Simulation summary

With r²SCAN+rVV10, we obtain for the reaction HfCp2Me2 → Hf(C5H5)2Me* + Me* (HfCp2Me2 = bis(cyclopentadienyl)dimethylhafnium) at a full inhibitor layer of pyridine (bound by pyridine → C5H4N* + ½ H2; 4.7 per nm²) on pristine W(110) (supercell area of 1.48 nm²) (remark: the reference layer relaxed to a lower form) a d_TS(Hf–C), reacting atoms of 3.17 Å and a d_TS(C–W), reacting atoms of 3.79 Å.